DFT results

formula, space group, system, functional, ⟨d_NN⟩ [Å], slab thickness between the outermost nuclei [Å], shortest interatomic contact [Å]
NaCl-type tin antimonide, -, "(001) face, 12.4 Å film", GGA-PBE, 2.980, 10.21, 2.973
sodium aurate (NaAuO₂), C2/m, "(100) face, 11.9 Å film", GGA-PBE, 2.147, 9.764, 2.050
dicesium tin hexaiodide double perovskite, -, "(111) face, 13.9 Å film", GGA-PBE, 3.178, 10.31, 2.899
hafnium(IV) silicate (HfSiO₄), Cmmm, "(010) face, 6.6 Å film", r²SCAN, 1.816, 5.839, 1.717
w-boron nitride, -, "(112̄0) face, 7.7 Å film", GGA-PBE, 1.499, 6.292, 1.417
TiSiC₂, P6₃mc, "(112̄0) face, 6.4 Å film", GGA-PBEsol, 1.871, 5.059, 1.804
β-tritin tetranitride, P6₃/m, "(0001) face, 3.4 Å film", GGA-PBEsol, 2.016, 3.012, 2.003
corundum-type dirhodium trioxide, -, "(0001) face, 9.2 Å film", GGA-PBEsol, 1.966, 7.934, 1.905
Mn₂ZnAl, P4/mmm, "(110) face, 7.7 Å film", GGA-PBEsol, 2.559, 5.903, 2.537
In₂AlAsSb₂, P3m1, "(112̄0) face, 6.7 Å film", GGA-PBE, 2.680, 5.280, 2.649
CaHfIrZn, F4̄3m, "(110) face, 9.4 Å film", GGA-PBEsol, 2.699, 8.777, 2.611
InGa₂As₃, Cmc2₁, "(010) face, 7.1 Å film", r²SCAN, 2.444, 5.368, 2.364
Fe₂Co₃, I4/mmm, "(001) face, 21.3 Å film", GGA-PBE, 2.419, 19.67, 2.370
BaMoS₃, P6₃/mmc, "(101̄0) face, 11.5 Å film", GGA-PBEsol, 2.570, 9.679, 2.411
orthorhombic tungsten diphosphide, -, "(010) face, 16.8 Å film", GGA-PBE, 2.288, 15.84, 2.158
Li₃Ag, Fm3̄m, "(110) face, 4.5 Å film", GGA-PBEsol, 2.730, 2.994, 2.714